First-principles data

Q: What does r2SCAN+rVV10 give for Na2Sr4Zn5Si5 (space group No. 160)?
A: The volume is 22.8 A^3/atom.

Q: What does r2SCAN+U give for FeInV2O8 (space group No. 12)?
A: The volume is 12.7 A^3/atom.